Simulation summary

NaErO2 [R-3m] was studied in DFT-HSE06 (remark: 4f levels left out), where its calculated Eg^dir equals 6.05 eV. Al2 Cr1 Fe1 O6 [Pc, No. 7] was studied in r2SCAN+U, where its calculated Eg^dir equals 2.56 eV. MgFeTi4O10 [Amm2] was studied in r2SCAN+U, where its calculated Eg^dir equals 1.49 eV. Br1 Cl2 Cu3 [I4/mmm, No. 139] was studied in DFT-HSE06, where its calculated Eg^dir equals 3.41 eV. Mo1 Te4 W1 [P-6m2, No. 187] was studied in r2SCAN+rVV10, where its calculated Eg^dir equals 0.97 eV. MgPdSi2S6 [C2/m] was studied in DFT-HSE06, where its calculated Eg^dir equals 2.62 eV. As1 S1 Se1 [P3₁21, No. 152] was studied in DFT-HSE06, where its calculated Eg^dir equals 2.67 eV. Within DFT-HSE06, Ca1 I4 Li2 [I-4, No. 82] is found to have a calculated Eg^dir of 5.18 eV.